Computed values

Crystal; Symmetry; Theory; Remark; Result
Ir5 Rh1 Ti6; C2/m; r²SCAN; -; ΔHf -0.92 eV atom⁻¹
Ga2 La3 Sr1; Pmc2₁; r²SCAN; -; "minimum La–Ga interatomic distance 3.02 angstrom; minimum Sr–Ga interatomic distance 3.26 angstrom"
H1 O5 S1 Sm1; P2₁/c; r²SCAN; -; "shear modulus μ 38.9 GPa; Young's modulus 103 GPa; lateral contraction ratio ν 0.32; ρ_calc 4.91 g/cm^3; modulus of hydrostatic compression 93.0 GPa; AU 1.9"
Br8 Pu1 Rb3 Tl3; R-3m; r2SCAN+rVV10; -; "energy above the convex hull 97 meV per atom; atomization energy per atom 3.18 eV atom⁻¹; ρ_calc 4.85 g/cm^3; ΔHf (incl. SOC) -1.447 eV atom⁻¹"
Co3 La4 O10; Fmm2; r2SCAN+U; -; "La 5d PDOS at EF (states/eV/La atom) 0.002; La 4f PDOS at EF (states/eV/La atom) 0.002; Co 3d PDOS at EF (states/eV/Co atom) 0.13; O 2p PDOS at EF (states/eV/O atom) 0.055"
Ag1 Ba1 Mg1 Pt1; R3m; r²SCAN; -; "plasma energy ħω_p 3.85 eV; RMS Fermi velocity 6.98 ×10⁵ m/s; ρ0 × λ 25.0 ×10⁻¹⁶ Ω m²; smallest principal plasma frequency 2.71 eV; maximum plasma frequency 4.31 eV; electrical resistivity times electron mean free path (ρ·λ) for transport along the best axis 21.5 ×10⁻¹⁶ Ω m²"
ordered Rb₀.₅K₀.₅MgAs; P4mm; r2SCAN+rVV10; -; "electron effective mass in the ab plane 0.17 mₑ; me* along c 0.19 mₑ"
Cl6 Cr1 Ni1; P-31m; r2SCAN+U+rVV10; -; "plasma energy ħω_p 1.43 eV; RMS Fermi velocity 1.81 ×10⁵ m/s; ρ0 × λ 46.2 ×10⁻¹⁶ Ω m²; smallest principal plasma frequency 1.19 eV; maximum plasma frequency 1.81 eV; electrical resistivity times electron mean free path (ρ·λ) for transport along the best axis 32.0 ×10⁻¹⁶ Ω m²"
Cs1 Ga1 H3; P-1; r²SCAN; -; "magnitude of CQ(Ga) 19.7 MHz; max. NQR freq. (Ga) 10.3 MHz"
Bi1 Ga1 Pt5; P4/mmm; r²SCAN; -; average volume per atom 17.5 Å³/atom
Al4 Au3 La2 Zr1; P-4m2; r²SCAN; -; "ε2^inter(3 eV) 12; ε2^inter(5 eV) 7.1"
F12 K2 Rb1 Rh3; R-3m; r²SCAN; -; conduction-band effective mass 6.30 mₑ
Br5 Cs1 Mn1 Rb2; I4/mcm; r2SCAN+U+rVV10; -; "TN 1.0 K; magnetic ordering temperature in the mean-field approximation 1.6 K; ΘCW -1.6 K; spin-wave bandwidth 0.16 meV; maximum magnon velocity 0.15 km s⁻¹; slowest magnon speed 0.07 km s⁻¹"
H2 Se1; Pbcm; r2SCAN+rVV10; -; "⟨V_Bader⟩(H) 7.5 Å3; ⟨V_Bader⟩(Se) 33.6 Å3"
Mg1 Pt8 Sr3; R3m; r²SCAN; -; "width of the photon-energy range with hyperbolic dispersion 0.00 eV; average interband ε₂ between 800 and 2500 nm 35"
Cu1 Sc1 Ti1; P4/nmm; r²SCAN; -; "ε1 at 633 nm -4.7; imaginary part of the relative permittivity at 633 nm 21"
Al2 Sn1 Ti3; Cmmm; r²SCAN; -; magnetic moment per atom 0.00 Bohr magnetons per atom
Ir1 Se6 Ti3; R-3; r²SCAN; -; "Ti 3d PDOS at EF (states/eV/Ti atom) 1.21; Ir 5d PDOS at EF (states/eV/Ir atom) 0.80; Se 4p PDOS at EF (states/eV/Se atom) 0.15"
Cu3 Ga3 Pd1; P6₃/m; r²SCAN; -; "λ_dip (reflectance) 620 nm; dip reflectivity R_dip 55 %"
K2CdGeTe4; I-42m; r2SCAN+rVV10; -; "electron effective mass in the ab plane 0.32 mₑ; me* along c 0.33 mₑ"
Al1 Hf5 Sn2; I4/mcm; r²SCAN; -; bulk modulus 123 GPa
orthorhombic NaMnO₂; -; r2SCAN+U; -; "electron effective mass for density of states calculations 3.4 mₑ; conduction-band effective DOS at room temperature 1.6e+20 per cm³; energy distance to the next-lowest conduction band with the same spin orientation 0.11 eV; effective mass (holes) 1.1 mₑ; hole density-of-states effective mass 3.4 mₑ; effective density of states in the valence band at room temperature 1.6e+20 per cm³"
ErAc2ScO6; P21/c; r²SCAN; 4f levels left out; "energy above the convex hull 10 meV per atom; ρ_calc 8.57 g/cm^3; ΔHf (incl. SOC) -3.789 eV atom⁻¹"
YPtCuIn; F-43m; r²SCAN; -; "unscreened Drude plasma energy 5.53 eV; lowest-energy plasmon 12.46 eV; localized surface plasmon resonance quality factor −ε1/ε2 at 633 nm 1.0; αs (opaque sample) 35 %; light transmittance τv of a 10 nm layer 47 %; average interband ε₂ between 800 and 2500 nm 34"
Cu1 Rh2 Y2; C2/c; r²SCAN; -; "plasma energy ħω_p 3.33 eV; RMS Fermi velocity 4.22 ×10⁵ m/s; ρ0 × λ 20.3 ×10⁻¹⁶ Ω m²; smallest principal plasma frequency 3.06 eV; maximum plasma frequency 3.53 eV; electrical resistivity times electron mean free path (ρ·λ) for transport along the best axis 18.1 ×10⁻¹⁶ Ω m²"
C8H5Br3FNO; P-1; r2SCAN+rVV10; -; "energy above the convex hull 301 meV per atom; atomization energy per atom 4.72 eV atom⁻¹; ρ_calc 2.59 g/cm^3"
Ir1 La2 Mg4 Pd1; Amm2; r²SCAN; -; "Pd 4d orbital occupancy per atom 9.5; Pd 4d-band center vs. EF (occupied states) -3.39 eV"
Mg1 O4 Rb1 V1; F-43m; r²SCAN; -; "average Rb Bader charge 0.91 e; average Mg Bader charge 1.75 e; average V Bader charge 2.30 e; average O Bader charge -1.24 e"
BaNd2ZnO5; I4/mcm; r²SCAN; -; "average Ba Bader charge 1.55 e; average Nd Bader charge 2.14 e; average Zn Bader charge 1.20 e; average O Bader charge -1.40 e"
F1 S1 U1; P4/nmm; r²SCAN; -; "minimum U–F interatomic distance 2.58 angstrom; minimum U–S interatomic distance 2.89 angstrom"
Rh6 Sc5 Y1; Cmmm; r²SCAN; -; bulk modulus 143 GPa
Ag2InGa; R-3m; r²SCAN; -; average volume per atom 18.9 Å³/atom